Calculated properties

Calculations on monoclinic Pb3Sn2CdTe6 in #12 with MACE-MPA-0 (machine-learned potential) yield a formation energy per atom of -0.37 eV/atom. With PBEsol, we obtain for tetragonal LuZrTi2P2 in #107 a formation energy per atom of -1.22 eV/atom. With PET-MAD-S 1.6 (machine-learned potential), we obtain for rhombohedral Rh2Cu3 in #166 a formation energy per atom of 0.05 eV/atom. With PBEsol, we obtain for tetragonal Mg4P2O in #139 a formation energy per atom of -1.22 eV/atom. With HSE06, we obtain for orthorhombic ScTiRh4Ge4 in #65 a formation energy per atom of -0.77 eV/atom. Calculations on orthorhombic V6CuAg3 in #38 with r2SCAN yield a formation energy per atom of 0.16 eV/atom. With LDA, we obtain for hexagonal Mg3PtAl3Si2 in #189 a formation energy per atom of -0.43 eV/atom. Calculations on orthorhombic MnCu2Al3 in #65 with PBEsol yield a formation energy per atom of -0.23 eV/atom. Calculations on tetragonal Cs2Li2SeTe in #99 with PBEsol+D3(BJ) yield a formation energy per atom of -1.30 eV/atom. With HSE06, we obtain for orthorhombic LaTiC in #59 (remark: doubtful: it includes the strain energy of another functional's geometry) a formation energy per atom of -0.51 eV/atom. Calculations on cubic Ti6PdPt in #200 with HSE06 yield a formation energy per atom of -0.53 eV/atom. With MS2, we obtain for tetragonal Ca4CuZn in #123 (remark: doubtful: it includes the strain energy of another functional's geometry) a formation energy per atom of -0.03 eV/atom. With LAK, we obtain for Ba2CrNbSO5 in I4mm (remark: not the ground state; doubtful: it includes the strain energy of another functional's geometry) a formation energy per atom of -2.72 eV/atom. With HSE06, we obtain for HfZr2As4 in I-42d a formation energy per atom of -1.05 eV/atom. Calculations on tetragonal LaAg2GaS4 in #82 with PBEsol yield a formation energy per atom of -0.85 eV/atom. With LDA, we obtain for cubic Ti3Te in #223 (remark: doubtful: it includes the strain energy of another functional's geometry) a formation energy per atom of -0.41 eV/atom.